Ba5Cr2O7 (Immm) / r2SCAN / highest magnetic moment on any atom: 2.79 μ_B / Js: 0.00 T / E(lowest non-FM order) − E(FM): -158 meV per magnetic atom
V7S12 (C2/m) / r2SCAN / highest magnetic moment on any atom: 1.61 μ_B / Js: 0.32 T / absolute DOS spin polarization at EF: 100 % / E(lowest non-FM order) − E(FM): 4 meV per magnetic atom
pyrochlore Gd2Pd2O7 / r2SCAN / highest magnetic moment on any atom: 6.82 μ_B / Js: 0.00 T / E(lowest non-FM order) − E(FM): -3 meV per magnetic atom
La12Sn3TcO24 (R-3) / r2SCAN (remark: the magnetic order is undecided) / highest magnetic moment on any atom: 3.53 μ_B / Js: 0.08 T / E(lowest non-FM order) − E(FM): 0.0 meV per magnetic atom
MoGaGe (Pnma) / r2SCAN / highest magnetic moment on any atom: 0.33 μ_B / Js: 0.12 T / absolute DOS spin polarization at EF: 18 % / E(lowest non-FM order) − E(FM): 4 meV per magnetic atom
FePd12Pt3 (Im-3m) / r2SCAN / highest magnetic moment on any atom: 3.60 μ_B / Js: 0.44 T / absolute DOS spin polarization at EF: 54 % / E(lowest non-FM order) − E(FM): 118 meV per magnetic atom
Hf2Co3Be (R-3m) / r2SCAN (remark: the magnetic order is undecided) / highest magnetic moment on any atom: 1.24 μ_B / Js: 0.40 T / absolute DOS spin polarization at EF: 29 % / E(lowest non-FM order) − E(FM): 2 meV per magnetic atom
Li2Ni4O5 (P6_3mc) / r2SCAN+U+rVV10 / highest magnetic moment on any atom: 1.67 μ_B / Js: 0.00 T / E(lowest non-FM order) − E(FM): -82 meV per magnetic atom